DFT results

1. Al5N2As3 (Imm2): MS2 average DOS within approximately ±0.2 eV of the Fermi level 0.044 states/eV per atom
2. Hg3Pt2Sr (P6/mmm), on the lattice of SrPt2Zn3: DFT-r2SCAN average DOS within approximately ±0.2 eV of the Fermi level 0.369 states/eV per atom
3. AuRu (P-3m1): DFT-r2SCAN average DOS within approximately ±0.2 eV of the Fermi level 0.740 states/eV per atom, avg. Fermi velocity vF 4.962 10⁵ m/s, Drude plasma energy ħω_p averaged over directions 6.160 eV, in-plane Drude plasma frequency 7.047 eV, ħω_p,c 3.811 eV, ρ0λ averaged over transport directions 7.880 10⁻¹⁶ Ω m²
4. L12 Pt3Ti (Pm-3m): DFT-PBEsol (remark: doubtful) average DOS within approximately ±0.2 eV of the Fermi level 0.453 states/eV per atom
5. Sn2HfSc3C2 (P3m1): DFT-HSE06 average DOS within approximately ±0.2 eV of the Fermi level 0.290 states/eV per atom
6. CoYBN (P4/nmm): r2SCAN+rVV10 average DOS within approximately ±0.2 eV of the Fermi level 0.245 states/eV per atom
7. Co2CaSi2 (I4/mmm), -2.4% biaxial strain in the (001) plane: DFT-r2SCAN average DOS within approximately ±0.2 eV of the Fermi level 0.348 states/eV per atom, energy difference ΔE with respect to the unstrained lattice 15.57 meV per atom, half-trace of the in-plane stress tensor (compression negative) -7.205 GPa
8. hcp Ag, -1% biaxial strain in the (11-20) plane: DFT-PBEsol average DOS within approximately ±0.2 eV of the Fermi level 0.279 states/eV per atom, avg. Fermi velocity vF 13.38 10⁵ m/s, energy difference ΔE with respect to the unstrained lattice 1.295 meV per atom, half-trace of the in-plane stress tensor (compression negative) -1.400 GPa
9. Zr3Mg5 (I4/mmm): vdW-DF2 average DOS within approximately ±0.2 eV of the Fermi level 1.128 states/eV per atom
10. GaZnY (P63mc), at 8 GPa: HSE12 average DOS within approximately ±0.2 eV of the Fermi level 0.090 states/eV per atom
11. TiNbWAl (P4mm), at 7.5 GPa: DFT (LDA) average DOS within approximately ±0.2 eV of the Fermi level 0.509 states/eV per atom, avg. Fermi velocity vF 3.072 10⁵ m/s
12. Ti3MgN (Pm-3m), on the lattice of MgZr3N: DFT-r2SCAN average DOS within approximately ±0.2 eV of the Fermi level 0.925 states/eV per atom
13. CuPtZr4 (I422): DFT-r2SCAN average DOS within approximately ±0.2 eV of the Fermi level 0.984 states/eV per atom
14. HfGeS2 (R-3m), on the lattice of HfSnS2: DFT-r2SCAN average DOS within approximately ±0.2 eV of the Fermi level 0.452 states/eV per atom, avg. Fermi velocity vF 6.393 10⁵ m/s, Drude plasma energy ħω_p averaged over directions 4.800 eV, in-plane Drude plasma frequency 5.357 eV, ħω_p,c 3.424 eV, ρ0λ averaged over transport directions 14.78 10⁻¹⁶ Ω m²
15. ordered PdIn0.5Ga0.5 (P4/mmm): r2SCAN-L average DOS within approximately ±0.2 eV of the Fermi level 0.391 states/eV per atom, avg. Fermi velocity vF 7.445 10⁵ m/s
16. CuNiRhTa (I-4m2): DFT-r2SCAN average DOS within approximately ±0.2 eV of the Fermi level 0.438 states/eV per atom, avg. Fermi velocity vF 4.868 10⁵ m/s
17. CoAl2 (Cmcm): DFT-HSE06 average DOS within approximately ±0.2 eV of the Fermi level 0.223 states/eV per atom, VRH shear modulus G 94.49 GPa, Hill Young's modulus EH 235.4 GPa, isotropic Poisson ratio (VRH) 0.245, polycrystalline longitudinal sound velocity 7.506 km s⁻¹, transverse sound velocity vt of the polycrystalline aggregate 4.360 km s⁻¹
18. Al3Pt2 (P-3m1): DFT-r2SCAN average DOS within approximately ±0.2 eV of the Fermi level 0.164 states/eV per atom
19. Pb2Ag2ScCa (P-3m1), on the lattice of CaScCu2Pb2: DFT-HSE06 average DOS within approximately ±0.2 eV of the Fermi level 0.374 states/eV per atom
20. AgPdO2 (Pmmm): DFT-HSE06 average DOS within approximately ±0.2 eV of the Fermi level 0.231 states/eV per atom, avg. Fermi velocity vF 4.676 10⁵ m/s
21. Mo2Hf2C3N (Pmmm): DFT (LDA) average DOS within approximately ±0.2 eV of the Fermi level 0.340 states/eV per atom
22. B2 AlNi (Pm-3m), +2.25% shear strain between [001] and [110]: r2SCAN+rVV10 average DOS within approximately ±0.2 eV of the Fermi level 0.400 states/eV per atom, avg. Fermi velocity vF 7.198 10⁵ m/s, energy difference ΔE with respect to the unstrained lattice 2.682 meV per atom, tangential stress 3.256 GPa
23. ordered InAs0.25P0.75 (Pm-3m), +2% uniaxial strain along [110], other dimensions held: DFT (LDA) average DOS within approximately ±0.2 eV of the Fermi level 0.595 states/eV per atom
24. B20 MnSi (P213): DFT-PBEsol average DOS within approximately ±0.2 eV of the Fermi level 0.689 states/eV per atom, near-EF spin polarization -34.80 %, largest single-site spin moment (m_max) 0.930 μB; vs measured: ordered moment 0.4 μB (cubic B20, for Mn, helimagnetic ordered state)